DFT results

Within hybrid DFT (HSE06), an oxygen-on-arsenic substitution (O_{As}) in GaAs (remark: the host may rearrange around O_As(-1)) is found to have a net spin moment (charge -1) of 0 μB.